gas-phase abstraction pathway from Sn(CH3)4 + OH to Sn(CH2)(CH3)3 + H2O by transition-state theory with Eckart tunneling on PBE0-D3(BJ)//ωB97X-D3(BJ) → log10(k∞/cm³ molecule⁻¹ s⁻¹) at 100 °C -10.1, log10(k∞/cm³ molecule⁻¹ s⁻¹) at 200 °C -10.4, log10(k∞/cm³ molecule⁻¹ s⁻¹) at 300 °C -10.6, log10(k∞/cm³ molecule⁻¹ s⁻¹) at 400 °C -10.7